Computed values

formula & symmetry & case & method & remark & result \\
\hline
amorphous InGaZnO_x (In/Ga/Zn molar ratio 2/3/1) & - & In atom (neighbours O at 2.02, 2.04, 2.07, 2.18 and 2.40 Å; nearest metal Ga at 2.90 Å; 2.54 Å from the defect) at an O vacancy (charge +2; the missing O was bonded to 1 In and 2 Ga; nearest metals Ga at 2.4 Å, In at 2.5 Å, Ga at 3.4 Å, In at 3.4 Å and Ga at 3.4 Å) & r²SCAN & not checked against measurements; a learned potential made the glass; includes a lasting rearrangement of the glass; without the cell's charged background, about 0.2 eV higher per unit of positive charge; with the core hole its sign may differ & initial-state In 1s binding energy relative to the average for indium in the defect-free film 0.29 eV; initial-state ΔBE(In 1s) vs. the same atom without the defect 0.29 eV \\
amorphous InGaZnO_x (In/Ga/Zn molar ratio 5/1/3) & - & O atom (neighbours Zn at 1.97 Å (which has 5 O), In at 2.12 Å (5 O), In at 2.14 Å (5 O), Zn at 2.27 Å (5 O)), sample 6, generated by quenching, no defect introduced & HSE06 ΔSCF on r2SCAN geometries & not checked against measurements; a learned potential made the glass & O 1s core-level shift (CLS) from the mean O binding energy in the pristine film -0.20 eV \\
β-trisilicon tetranitride & P63/m & Ag_Si, charge +1, spin 2, about Cs symmetry, nucleus: Si with 4 N at 1.71 to 1.74 Å, 4.14 Å from the atom with the most spin, mean of 2 alike & HSE06 & the ground state is unsure & local spin population from Voronoi analysis 0.003 electrons; l = 0 projected spin population in the atom's PAW sphere -0.002 electrons; p-projected spin magnetization within the atom's PAW sphere -0.004 electrons; Nd↑ − Nd↓ in the atom's PAW sphere 0.007 electrons \\
SiH2I2* → SiH2I* + I* on Si-terminated C54-TiSi2(111) with preadsorbed N(CH3)2 at 3.7 nm⁻² & - & in-plane cell area 1.36 nm² & harmonic transition-state theory on r2SCAN+rVV10//rev-vdW-DF2 & the same calculation in rev-vdW-DF2 missed its lab check on clean surfaces' barriers; it may split as it lands; the layer rearranges into a higher form than its reference, and a lower one may exist & log10 kf(200 °C) in s⁻¹ 4.9; log10 kf(300 °C) in s⁻¹ 6.2; log10 kf(400 °C) in s⁻¹ 7.1 \\
alpha-quartz SiO2 & P3221 & Tc on Si's site, charge 0, spin 1/2, about C2 symmetry, nucleus: O with 1 Si at 1.62 Å and 1 Tc at 1.85 Å, 1.85 Å from the atom with the most spin, mean of 2 alike & HSE06 & the ground state is unsure & ¹⁷O A_iso -1.30 MHz; ¹⁷O anisotropic hfi parameter (A∥ − a)/2 -9.88 MHz; ¹⁷O nuclear quadrupole coupling e²Qq/h -4.28 MHz; quadrupolar asymmetry parameter ηQ 0.39; local spin population from Voronoi analysis 0.056 electrons; p-projected spin magnetization within the atom's PAW sphere 0.034 electrons \\
amorphous gallium-zinc oxide (1:1 Ga:Zn) & - & Zn atom (with a share of the trapped electrons; neighbours O at 2.00, 2.08 and 2.24 Å; nearest metal Zn at 2.42 Å; 2.84 Å from the defect) at an O vacancy holding one H (charge -1; as H on metal; the missing O was bonded to 1 Ga and 2 Zn; nearest metals Ga at 1.7 Å, Zn at 2.0 Å, Zn at 2.3 Å, Zn at 2.8 Å and Ga at 3.6 Å) & r²SCAN & not checked against measurements; a learned potential made the glass; it may ionize in a larger cell; metals trap two of the electrons; without the cell's charged background, about 0.2 eV higher per unit of positive charge; with the core hole its sign may differ & initial-state Zn 1s binding energy relative to the average for zinc in the defect-free film 0.36 eV; initial-state ΔBE(Zn 1s) vs. the same atom without the defect 0.25 eV \\
otherwise H-saturated 2×1 Si0.75Ge0.25(001) surface & - & band of the antisymmetric Si-H stretch of SiH3 bonded to Si (4 modes per cell) at the reacting site after the step Si2H6(g) → SiH3* + SiH3* (at the two atoms of one dimer (bare Si and bare Si)), in-plane cell area of 2.4 nm² & rev-vdW-DF2 & not checked against measurements; the product may have lower forms & infrared intensity I⊥ (per cell, field perpendicular to the surface plane) 15 km/mol \\
the reaction NH3* → NH2* + H* on Ru(0001) precovered with 2.9 PF3 per nm² & - & 1.02 nm² cell & rev-vdW-DF2 & this method missed its lab check on clean surfaces' barriers; any barrier to entering the layer is left out & ETS relative to the gas-phase reactant -0.11 eV \\
perfect crystal of C11b MoSi2 & - & smallest cell, too small to slip, elongated along the normal to (101) at 0 K without lateral cell relaxation or shear, tensile stress counted positive & RPBE & - & normal stress σn (ε = 30%) 36.9 GPa \\
defect complex V_O + 2 F near the heterointerface of an amorphous HfO2 film on amorphous InGaZnO4 & - & at a depth of 2.0 Å in amorphous InGaZnO4 from interface 2 & HSE06 & one site in one model; a metastable level; the glass itself may hold the carrier; the defect moves or rebonds away from this site; involves a charge at which the stack's own anions bond to each other; this method missed its lab check & (+2/+1) charge transition level above the VBM of amorphous InGaZnO4 1.98 eV \\
ZrC & Fm-3m & Pt on C's site, rich limits set by the pure elements or spontaneous vacancies, ignoring other compounds & PBEsol on r2SCAN geometries & not checked against measurements & dissolution energy of Pt from bulk Pt (Zr-rich) 2.51 eV; dissolution energy of Pt from bulk Pt (C-rich) 3.48 eV \\
amorphous InGaZnO_x (In/Ga/Zn molar ratio 1/3/2) & - & O atom (bonded to 1 In and 2 Ga; 3.04 Å from the defect) at an O vacancy holding one H (charge +1; as H on metal; the missing O was bonded to 2 In and 1 Ga; nearest metals In at 1.9 Å, In at 2.1 Å, Ga at 2.8 Å, Zn at 3.3 Å and Ga at 3.4 Å) & LAK on r2SCAN geometries & such values missed their lab check; a learned potential made the glass & electric quadrupole coupling constant C_Q of the O-17 nucleus 5.27 MHz \\
gaseous ZnMeI & - & name: iodo(methyl)zinc & G0W0@ωB97X-D3(BJ)//ωB97X-D3(BJ) & - & negative of the energy of occupied level 1 relative to vacuum, counted from the highest, degenerate levels grouped 9.8 eV \\
amorphous Ta39Al14N47 with one Ta atom replaced by In & - & avg. over sites & PBEsol on r2SCAN geometries & not checked against measurements; a learned potential made the glass & E_sub with μ_In and μ_Ta set to the bulk elements 3.00 eV \\
amorphous indium-zinc oxide (5:1 In:Zn) & - & In atom (neighbours O at 2.15, 2.17, 2.19, 2.26 and 2.42 Å; H at 1.86 Å; nearest metal In at 3.28 Å; 1.86 Å from the defect) at interstitial H (charge -1; as H on metal; nearest metals In at 1.9 Å, In at 2.0 Å, Zn at 2.7 Å, In at 2.9 Å and In at 3.5 Å) & LAK ΔSCF on r2SCAN geometries & not checked against measurements; a learned potential made the glass; usually not the lowest form at this charge; includes a lasting rearrangement of the glass; without the cell's charged background, about 0.2 eV higher per unit of positive charge & In 3d core-level shift (CLS) from the mean In binding energy in the pristine film -0.20 eV \\
Co (cobalt metal) & Fm-3m & shear plane (111), shear direction [11-2], remaining stresses zero & PBEsol & - & Co–Co distance for the most elongated Co–Co neighbor pair under 0% shear strain 2.452 Å; Co–Co distance for the most elongated Co–Co neighbor pair under 1.4% shear strain 2.467 Å; Co–Co distance for the most elongated Co–Co neighbor pair under 3.5% shear strain 2.489 Å; Co–Co distance for the most elongated Co–Co neighbor pair under 7% shear strain 2.527 Å \\